PBEsol predicts that a (110)-oriented slab of MoNi2Zn (about 7 Å thick, with Cr for the outermost Mo) has a density of states within about 0.2 eV of the Fermi energy of 0.787 states/eV per atom, a spin polarization near EF of 18.56 % and a maximum local spin moment of 2.688 μ_B.